| Compound | Space group | System | Method | Result |
|---|---|---|---|---|
| monoclinic Y3MgONSe3 | P21/m, monoclinic | (10-3) face | r2SCAN+rVV10 | surface energy 0.90 J/m² |
| rhombohedral ZnAlSbSe | R3m, rhombohedral | - | HSE06+D3 | theoretical least direct gap 1.02 eV; theoretical band gap with spin-orbit coupling 0.80 eV; density 4.82 g/cm³; energy above competing phases 30 meV/atom |
| hexagonal CsW6N9 | P-62m, hexagonal | - | DFT (r2SCAN) | shear modulus 54 GPa; Young's modulus 141 GPa |
| rhombohedral Dy31SbO48 | R3, rhombohedral | - | DFT (r2SCAN) | bulk modulus 152 GPa |
| monoclinic TaNb3Ir5Ga | P2/m, monoclinic | - | DFT-LDA | shear modulus 104 GPa; Young's modulus 277 GPa |
| AgNi4O8 | I4/m | neutral O vacancy, O-rich | DFT (r2SCAN) | formation energy 1.60 eV |
| ScTa12As8S8 | R3m | - | DFT (r2SCAN) | bulk modulus 111 GPa |
| Ba5Ta4O14 | Cmmm | - | DFT (r2SCAN) | volume 15.3 Å³ per atom |
| MgCdPtO4 | P4122 | - | DFT (r2SCAN) | volume 12.1 Å³ per atom |
| rhombohedral LaV15F48 | R-3, rhombohedral | - | hybrid DFT (HSE06) | density 3.39 g/cm³; energy above competing phases 19 meV/atom |
| ErV17B36 | P6/mmm | - | DFT (r2SCAN) | formation energy -0.75 eV per atom |
| trigonal tin(IV) selenite (Sn(SeO3)2) | P-3, trigonal | - | r2SCAN+rVV10 | net magnetic moment 0.00 μB per atom |
| Ni6Ge2B | P-62m | - | DFT (r2SCAN) | net magnetic moment 0.00 μB per atom |
| monoclinic CaLaGaHfO6 | Pc, monoclinic | - | DFT (r2SCAN) | density 7.04 g/cm³; energy above competing phases 27 meV/atom; cohesive energy 6.51 eV/atom |
| orthorhombic CaAg2Sn2Cl8 | Pnn2, orthorhombic | - | r2SCAN+rVV10 | formation energy -1.36 eV per atom |
| LiFe5As4 | C2/m | - | DFT (r2SCAN) | largest atomic moment 2.81 μB; magnetisation 0.00 T; size of the spin polarisation at Fermi level 0.00 %; lead of parallel spins over the best other order -7.4 meV per magnetic atom |
| trigonal Fe2Ag3B | P-3m1, trigonal | - | DFT (r2SCAN) | density 8.96 g/cm³; energy above competing phases 244 meV/atom; cohesive energy 3.90 eV/atom; states at Fermi level 0.55 per eV per atom |
| Pt | Fm-3m | no spin | DFT (r2SCAN) | formation energy 0.00 eV per atom |
| SiPSe | P21/c | - | r2SCAN+rVV10 | shear modulus 18 GPa; Young's modulus 44 GPa |
| tetragonal Cs2Mg8SbAs5 | P4/mmm, tetragonal | - | the study of doping limits (r2SCAN, against HSE06's band edges) | p-type doping limit above the valence-band top 0.12 eV; n-type doping limit below the conduction-band bottom -0.67 eV |
| Li2MgAl4Te8 | C2 | - | hybrid DFT (HSE06) | theoretical band gap 2.75 eV |
| MgAlSbTe | Pc | - | r2SCAN+rVV10 | density 4.00 g/cm³; energy above competing phases 50 meV/atom; cohesive energy 3.30 eV/atom |
| trigonal InAl2Sb3 | P3m1, trigonal | - | r2SCAN+rVV10 | volume 30.9 Å³ per atom |
| Sr10Ca2Al14O32Te | I-4 | - | hybrid DFT (HSE06) | theoretical least direct gap 2.51 eV; theoretical band gap with spin-orbit coupling 2.31 eV |